Simulation summary

Calculations on cyclo[C(CH2)CHCHCHCH](ads) on Rh(111) with rev-vdW-DF2 yield a smallest bond length between C of the adsorbate and Rh of the surface of 2.11 Å and a longest C–C bond in the adsorbed species of 1.48 Å.